DFT results

When a neutral Al-on-As antisite (next to 1 Al, 1 Ga and 2 In) in In2GaAl3As6 [P31m] (36-atom cell) is calculated with DFT (LDA) (remark: doubtful), the total spin moment ms of the cell is 0.172 Bohr magnetons and the maximum spin magnetic moment on a single atom is 0.012 Bohr magnetons.

We ran DFT-r2SCAN on neutral Mo on the In site in InMo3S3 [P63/m, hexagonal] (28-atom cell) and found that its total spin moment ms of the cell is 5 Bohr magnetons and its maximum spin magnetic moment on a single atom is 2.942 Bohr magnetons.

When I at the Se position (site 5 of 5) in S5Se5Sn3Zr2 [P3m1, trigonal] (1 in 15) is calculated with rVV10 (remark: doubtful), the total spin moment ms of the cell is 0.353 Bohr magnetons and the maximum spin magnetic moment on a single atom is 0.061 Bohr magnetons.

When Zn substituting for Al in AlN [F-43m] (1 in 27) is calculated with DFT (LDA), the total spin moment ms of the cell is 1 Bohr magnetons and the maximum spin magnetic moment on a single atom is 0.169 Bohr magnetons.

We ran DFT-r2SCAN on Zn at the Au position in Au2CoSc3 [P4/mmm, tetragonal] (12.5% Zn) (remark: doubtful) and found that its total spin moment ms of the cell is 2.118 Bohr magnetons.

When Sb at the Al position (15-fold site) in Al2Fe3Si3 [P-1, triclinic] (1 in 8) is calculated with DFT-r2SCAN (remark: doubtful), the total spin moment ms of the cell is 2 Bohr magnetons and the maximum spin magnetic moment on a single atom is 1.026 Bohr magnetons.

We ran DFT-r2SCAN on Se at the Ti position in ilmenite NiO3Ti (1 in 8) (remark: not the ground state) and found that its total spin moment ms of the cell is 16 Bohr magnetons and its maximum spin magnetic moment on a single atom is 1.672 Bohr magnetons.

We ran DFT-r2SCAN on neutral As on the Al site (site 2 of 4) in Al2AsIn2Sb3 [Cm, monoclinic] (48-atom cell) (remark: doubtful) and found that its total spin moment ms of the cell is 0.222 Bohr magnetons and its maximum spin magnetic moment on a single atom is 0.026 Bohr magnetons.

When C at the P position in Na3P2SbSr3 [P31m, trigonal] (1 in 6) is calculated with DFT-r2SCAN, the total spin moment ms of the cell is 1.001 Bohr magnetons and the maximum spin magnetic moment on a single atom is 0.429 Bohr magnetons.

When Mn substituting for Mg in Mg2PdZn5 [I4/mmm] (1 in 8) is calculated with DFT-r2SCAN (remark: doubtful), the total spin moment ms of the cell is 3.345 Bohr magnetons.

We ran HLE17 on Cd at the Y position in YAP (AlO3Y) (1 in 8) and found that its total spin moment ms of the cell is 1.003 Bohr magnetons and its maximum spin magnetic moment on a single atom is 0.158 Bohr magnetons.

We ran DFT-PBEsol on Mn at the Ta position in trirutile O6Ta2Zn (1 in 8) and found that its total spin moment ms of the cell is 2.075 Bohr magnetons and its maximum spin magnetic moment on a single atom is 2.153 Bohr magnetons.